Ge4Se3S in P-1, Br on S's site, an ordered alloy by DFT-HSE06 (remark: a further charge may be stable; this method missed its lab check) -> upper limit of the stable charge-state range 1 e, lowest stable defect charge state 0.00 e
reactant complex (RC) for the addition reaction WOCl4 + HCOOH → W(HCOO)(OH)Cl4 in the gas phase, total electron spin 0 by PBE0-D3(BJ)//ωB97X-D3(BJ) (remark: not checked against measurements) -> enthalpy relative to the separated reactants at 298 K -65.1 kJ mol⁻¹
amorphous Ga-Zn-O with Ga:Zn = 1:2, O atom (bonded to 2 Ga and 1 Zn; 3.45 Å from the defect) at interstitial H (charge +1; as a hydroxyl; nearest metals Zn at 2.5 Å, Ga at 2.5 Å, Zn at 2.6 Å, Zn at 2.9 Å and Zn at 3.1 Å) by DFT-r2SCAN (remark: not checked against measurements; a learned potential made the glass; without the cell's charged background, about 0.2 eV higher per unit of positive charge; with the core hole its sign may differ) -> initial-state ΔBE(O 1s) vs. the O mean in the defect-free film 0.37 eV, O 1s binding energy shift in the initial-state approximation, relative to the same atom without the defect 0.18 eV
diamond(001)-2×1 with the rest of the surface covered by H, reaction C2H2(g) → C2H2* (addition to dangling bonds; one C atom bonds to each site) at the two atoms of one dimer (bare C and bare C), surface cell area 1.01 nm² by r2SCAN+rVV10 (remark: not checked against measurements) -> energy of adsorption before reaction, with negative values for bound states -0.23 eV, reaction energy relative to the separated reactants -3.76 eV
amorphous In-Ga-O with In:Ga = 2:1, In atom (bonded to 5 O at 2.02 to 2.22 Å), undefected host, quenched structure no. 7 by DFT-r2SCAN (remark: such values missed their lab check, which had only other elements; a learned potential made the glass) -> ¹¹⁵In NMR quadrupolar coupling parameter C_Q 319 MHz, ηQ 0.53
the aqueous cleavage of the Si-N bond of Si(OH)2F-NHSiH3 (a cluster model of silicon nitride) by H2PO4⁻, 3 further explicit waters, etchant at 1 mol/L, associative path by ωB97M-V/SMD//B3LYP-D4 (remark: this method missed its lab check) -> electronic energy ΔE of the product complex referenced to the free reactants -90.6 kJ mol⁻¹
amorphous In-Zn-O with In:Zn = 1:2, Zn atom (neighbours O at 1.92, 1.93 and 1.95 Å; nearest metal In at 2.86 Å; 1.81 Å from the defect) at an O vacancy with one H 2.4 Å away (charge 0; as H on metal; the missing O was bonded to 2 In and 1 Zn; the metals nearest to the vacant site are In at 1.8 Å, Zn at 1.8 Å, In at 2.4 Å, In at 3.1 Å and Zn at 3.7 Å) by DFT-r2SCAN (remark: a learned potential made the glass; this form is never the stable one in HSE06) -> s-projected atomic spin population (PAW sphere) 0.022 electrons, α minus β p-electron population in the atom's PAW sphere 0.043 electrons, l = 2 spin population in the atom's PAW augmentation sphere 0.016 electrons
HfZrO4 in No. 7, fluorine-on-oxygen substitution adjacent to a fluorine-on-oxygen substitution (F_O–F_O), polar orthorhombic phase, Hf and Zr in alternate (001) planes, charge +1, spin 1/2, on the O site with 1 Hf and 2 Zr at a mean 2.11 Å and the O site with 2 Hf and 1 Zr at a mean 2.11 Å, about C1 symmetry, nucleus: Hf with 7 O at 2.06 to 2.32 Å, 3.27 Å from the atom with the most spin by DFT-HSE06 (remark: hardly checked against measurements for such a metal; this charge is never the stable one; the isotropic part lacks core polarization) -> principal component of A(¹⁷⁷Hf) with the smallest absolute value -7.77 MHz, principal component of A(¹⁷⁷Hf) with the second-largest magnitude -11.4 MHz, largest-magnitude principal value of the ¹⁷⁷Hf hyperfine tensor -13.5 MHz
amorphous phase of In-Ga-Zn-O with 1:1:2 cation stoichiometry, In atom (bonded to 5 O; 2.70 Å from the defect) at interstitial H (charge +1; as a hydroxyl; nearest metals Ga at 2.5 Å, Zn at 2.6 Å, Ga at 2.7 Å, In at 2.7 Å and In at 2.8 Å) by HSE06 on r2SCAN geometries (remark: such values missed their lab check, which had only other elements; a learned potential made the glass; includes a lasting rearrangement of the glass) -> ¹¹⁵In NMR quadrupolar coupling parameter C_Q 314 MHz
the gas-phase reaction Zn(C2H5)2 → ZnH(C2H5) + C2H4 by ωB97M(2)//PBE0-D3(BJ) (remark: the same calculation in ωB97M-V missed its lab check on main-group barriers) -> transition-state enthalpy relative to reactants at 298 K, one step 189.8 kJ mol⁻¹
NbSi2 in P6222, Zn on Si's site, rich limits set by the pure elements or spontaneous vacancies, ignoring other compounds by PBEsol on r2SCAN geometries (remark: not checked against measurements) -> Zn impurity formation energy in the Nb-rich limit, referenced to bulk Zn 0.04 eV, Zn impurity formation energy in the Si-rich limit, referenced to bulk Zn 1.03 eV
RuAl(110) slab with Al/Ru termination and an Al(CH3) adsorbate layer, 1.01 nm² surface supercell by rev-vdW-DF2 (remark: not checked against measurements; a forced packing, past saturation) -> average formation energy per adsorbate with respect to solid Al, CH4 gas and H2 gas, 10.9 adsorbates/nm² -0.51 eV, average formation energy per adsorbate with respect to solid Al, CH4 gas and H2 gas, 11.8 adsorbates/nm² -0.21 eV